Computed values

interstitial H near the interface of Si3N4 on Si(111), 0.6 Å into the amorphous Si3N4 from interface 1, bonded to 1 N at charge +1, bonded to 1 Si at charge -1 by TASK (remark: one site in one model; one charge is only metastable; its depth differs with its charge; the same calculation in HSE06 missed its lab check) => transition level above valence band of Si (+1/-1) 1.39 eV
V_O–NH complex near the HfO<sub>2</sub>/Si(001) interface, a-HfO<sub>2</sub> region, 0.3 Å from interface 1 (top face of Si(001) facing HfO<sub>2</sub>) by HSE06 (remark: one site in one model; a metastable level; the passivant doesn't stay bonded at the defect; its rebonding leaves an atom further out short of a bond; this method missed its lab check) => transition level above valence band of Si (-1/-2) 0.42 eV
O-vacancy–2H complex near the interface of a HfSiO<sub>4</sub> overlayer on Si(001), a-HfSiO<sub>4</sub> region, 0.4 Å from interface 1 (top face of Si(001) facing HfSiO<sub>4</sub>) by HSE06 (remark: one site in one model; the passivant doesn't stay bonded at the defect; its depth differs with its charge; this method missed its lab check) => transition level above valence band of Si (+2/0) 0.52 eV
O vacancy with added 2 H near the interface of SiO2 on Si(001) (model 3), within non-crystalline SiO<sub>2</sub>, 0.4 Å from interface no. 1 by TASK (remark: one site in one model; one charge is only metastable; the same calculation in HSE06 missed its lab check) => transition level above valence band of Si (+2/0) -0.97 eV
interstitial H near the interface of ZrO2/SiO2 on Si(001), 2.0 Å into the amorphous ZrO2 from interface 3, the second interface of SiO2 with ZrO2, bonded to 1 O at charge +1, bonded to 2 Zr at charge -1 by HISS (remark: one site in one model; not converged with the cell's size; its depth differs with its charge; the same calculation in HSE06 missed its lab check) => transition level above valence band of Si (+1/-1) 0.65 eV
W-for-Si substitution near the Si<sub>4</sub>O<sub>5</sub>N<sub>2</sub>/Si(001) interface, 1.4 Å from interface 2 in a-Si<sub>4</sub>O<sub>5</sub>N<sub>2</sub>, coordinated by 1 N and 3 O by r2SCAN (remark: one site in one model; includes a wider rearrangement of the stack; its rebonding leaves an atom further out short of a bond; the same calculation in HSE06 missed its lab check) => transition level above valence band of Si (0/-1) 0.40 eV
interstitial H near the Al<sub>2</sub>O<sub>3</sub>/Si(001) interface, 0.8 Å into the Si from interface 1, the upper (001) face of Si against Al2O3, bonded to 1 O at charge +1, bonded to 1 Si at charge -1 by TASK (remark: one site in one model; one charge is only metastable; its depth differs with its charge; the same calculation in HSE06 missed its lab check) => transition level above valence band of Si (+1/0) 1.61 eV
interstitial H near the interface of Si2N2O on Si(001), 2.7 Å into the Si from interface 1, bonded to 1 N at charge +1, bonded to 1 Si at charge -1 by HISS (remark: one site in one model; one charge is only metastable; its depth differs with its charge; the same calculation in HSE06 missed its lab check) => transition level above valence band of Si (+1/0) 1.49 eV
interstitial O near the interfaces of Hf<sub>0.5</sub>Zr<sub>0.5</sub>O<sub>2</sub> on an interfacial SiO<sub>2</sub> layer on Si(001), in amorphous SiO<sub>2</sub>, 0.9 Å from interface 1 (SiO<sub>2</sub> on the top Si(001) surface), bonded to 2 Si for q = +1 and 2 Si for q = -2 by HISS (remark: one site in one model; one charge is only metastable; its rebonding leaves an atom further out short of a bond; the defect moves or rebonds away from this site; not converged with the cell's size; its depth differs with its charge; the same calculation in HSE06 missed its lab check) => transition level above valence band of Si (+1/-2) -0.05 eV, transition level above valence band of Si (-1/-2) -1.30 eV